First-principles data

crystal	symmetry	case	theory	remark	result
TiWCu	P3m1	neutral Ti-on-W antisite, 27-atom cell, from the pure elements	SevenNet-l3i5 (machine-learned potential)	-	defect formation enthalpy ΔH<sub>f</sub> -0.22 eV
zinc-blende ZnO	-	neutral H<sub>i</sub>, cell size N<sub>atoms</sub> = 32	GGA-PBEsol	-	largest host-atom relaxation distance 0.395 angstrom
BiSnAu<sub>4</sub>	R3	Pb<sub>Bi</sub>, on 1 of 4 sublattice sites	MACE-MPA-0 (machine-learned potential)	-	substitution energy 0.01 eV
InGa2P3	P21	neutral P vacancy (site 3 of 3), 24-atom cell, from the pure elements	DFT-LDA	doubtful: it includes the strain energy of another functional's geometry	defect formation enthalpy ΔH<sub>f</sub> 3.31 eV
ZrHf<sub>2</sub>S<sub>6</sub>	P-3m1	I<sub>S</sub> (site 1 of 3), on 1 of 24 sublattice sites	PBE+D3(BJ)	-	unit-cell edge length a 3.614 angstrom; unit cell dimension c 17.55 angstrom; mean dopant–neighbour distance over the 3 closest atoms 2.924 angstrom; relative change in volume per atom 1.973 %
ordered Ga<sub>0.5</sub>Al<sub>0.5</sub>	R-3m	-	GGA-PBE	-	mean atomic volume 17.6 Å³ per atom
Sr2H3I	P-3m1	(11-20) surface, 4.2 Å film	DFT-LDA	doubtful: it includes the strain energy of another functional's geometry	surface formation energy 0.51 J/m²
YScInN3	I4mm	-	GGA-PBEsol	-	lowest zone-centre optic mode frequency (negative when imaginary) 99.87 cm^-1